## PtSc6Te2(10-10) surface [P-62m], 13.4 Å film
hybrid DFT (HSE06) results
mean density of states in a window of roughly ±0.2 eV centred on EF: 0.767 states/eV per atom

## PdCo2La6, (11-20) surface slab, about 14 Å thick ({10-10} on the underlying hexagonal axes), with Y for the outermost La
hybrid DFT (HSE06) results
mean density of states in a window of roughly ±0.2 eV centred on EF: 0.851 states/eV per atom

## Zr4SiC2P(11-20) surface [P-6m2], 8.4 Å film
HSE12 results
mean density of states in a window of roughly ±0.2 eV centred on EF: 0.203 states/eV per atom

## AlCo2Ge2, (0001) surface slab, about 9 Å thick (on the ordered crystal's own axes), with Si for the outermost Ge
rVV10 results
mean density of states in a window of roughly ±0.2 eV centred on EF: 0.331 states/eV per atom

## PtIr2Ge4(001) surface [C2/m], 16.9 Å film
SOGGA results
mean density of states in a window of roughly ±0.2 eV centred on EF: 0.429 states/eV per atom

## HfSc4Y [Amm2]
hybrid DFT (HSE06) results
mean density of states in a window of roughly ±0.2 eV centred on EF: 1.139 states/eV per atom

## GaRhYCa(010) surface [Amm2], 6.0 Å film
hybrid DFT (HSE06) results
mean density of states in a window of roughly ±0.2 eV centred on EF: 0.704 states/eV per atom

## ZrSc2N2(11-20) surface [R-3m], 6.4 Å film
DFT (r2SCAN) results
mean density of states in a window of roughly ±0.2 eV centred on EF: 0.614 states/eV per atom

## ThN, (001) surface slab, about 13 Å thick, with Sc for the outermost Th
hybrid DFT (HSE06) results
mean density of states in a window of roughly ±0.2 eV centred on EF: 0.152 states/eV per atom

## Ca3Ag2Zn [P4/mmm], (110) surface, 7.7 Å film
DFT (r2SCAN) results
mean density of states in a window of roughly ±0.2 eV centred on EF: 0.715 states/eV per atom

## PdTa8 [I4/mmm]
DFT-LDA results
mean density of states in a window of roughly ±0.2 eV centred on EF: 0.765 states/eV per atom

## RuTiP(10-10) surface [P-62m], 5.4 Å film
r2SCAN+SOC results
mean density of states in a window of roughly ±0.2 eV centred on EF: 0.933 states/eV per atom